First-principles data

AlSc5N6 (100) surface in C2/m, film 13.4 angstroms in thickness
functional: PBE
γ_surf: 1.05 J m⁻²

RbLi2H3 in P-3m1, Mg substituting for Li, 1 in 8
functional: r2SCAN
ΔE_sub: 1.09 eV